A hydrogen–oxygen defect pair (H_{i}–O_{N}) in aluminum nitride (charge state 0) was studied in r2SCAN meta-GGA, where its Al Bader charge averaged over 2 atoms located 3.6 Å from the center of the defect equals 2.40 e, its Bader charge of one N atom 3.9 Å from the defect center equals -2.40 e and its Bader charge of one Al atom 4.2 Å from the defect center equals 2.40 e.

Within r²SCAN on r²SCAN+rVV10 geometries, a surface Al atom (bonded to 3 O, and to F of the adsorbate; 0.2 Å above the adsorbate-free surface's top heavy atom; one of 2 alike) beside intact adsorbed hexafluoroacetylacetone (enol) on bare α-Al2O3(0001) (coverage 0.73 per nm²) (remark: at best metastable, as a reacted form is lower; a bond of the surface opens) is found to have a ground-state QTAIM charge of Al of 2.48 e, a net Bader charge of the core-ionized aluminum atom, core-hole charge included of 2.97 e and a CLS_max − CLS_min for Al 2p3/2 over like atoms (initial state) of 0.17 eV.